Calculated properties

hexagonal lanthanum oxysulfide, temperature: 300
functional: DFT (PBEsol)
κL along the c axis at 300 K from the phonon BTE with PBEsol: 8.76 W m-1 K-1
experiment: thermal conductivity 0.05 W/(cm K) (hexagonal, single crystal)

ordered Hg0.5Cd0.5S (space group Pna21), temperature: 300
functional: DFT (PBEsol)
κL along the c axis at 300 K from the phonon BTE with PBEsol: 1.41 W m-1 K-1

Ca3Ge2O7 (space group Cmc21), temperature: 300, grain: 20
functional: DFT (PBEsol)
κL along the c axis at 300 K from the phonon BTE with PBEsol: 5.07 W m-1 K-1

Cu2SrO2 (space group I41/amd), temperature: 300
functional: DFT (PBEsol)
κL along the c axis at 300 K from the phonon BTE with PBEsol: 2.25 W m-1 K-1

Pd2CsO3 (space group R-3m), temperature: 300, grain: 20
functional: DFT (PBEsol)
κL along the c axis at 300 K from the phonon BTE with PBEsol: 1.55 W m-1 K-1